Within r²SCAN, HfAuZn11 (space group C2/m) is found to have a formation energy of -0.13 eV per atom. NiGe3P4 (space group No. 121) was studied in r²SCAN, where its formation energy equals -0.17 eV per atom. CsRbAgCl3 (space group No. 11) was studied in r2SCAN+rVV10, where its formation energy equals -1.72 eV per atom. Experimentally, RuSi (phase not stated) has a formation enthalpy of -15.9 kcal/mol (298 K). RuSi (space group No. 12) was studied in r²SCAN, where its formation energy equals -0.56 eV per atom. Within r2SCAN+rVV10, In2HfBr5Cl (space group No. 107) is found to have a formation energy of -1.31 eV per atom. Within r²SCAN, MnFe2Rh (space group No. 119) is found to have a formation energy of -0.07 eV per atom. Within r2SCAN+U+rVV10, K2TlVCl6 (space group No. 2) is found to have a formation energy of -1.73 eV per atom. Within r2SCAN+U, KFe3(CO3)4 (space group C2) is found to have a formation energy of -1.65 eV per atom. Within r²SCAN, LiCaSnN (space group No. 107) is found to have a formation energy of -0.68 eV per atom. Within r2SCAN+U+rVV10, FeICl5 (space group No. 15) is found to have a formation energy of -0.55 eV per atom. Within r²SCAN, WMnFeAl (space group No. 216) is found to have a formation energy of -0.09 eV per atom. AgMnIn2Se4 (space group No. 42) was studied in r2SCAN+rVV10, where its formation energy equals -0.55 eV per atom. Within r²SCAN, Zr6GaSb2 (space group No. 189) is found to have a formation energy of -0.74 eV per atom. Sc2CH2 (space group No. 164) was studied in r²SCAN, where its formation energy equals -0.74 eV per atom. Within r2SCAN+rVV10, C6H6BBrO2 (space group P-1) is found to have a formation energy of -0.44 eV per atom. Sc5Sb2As (space group No. 62) was studied in r²SCAN, where its formation energy equals -1.09 eV per atom.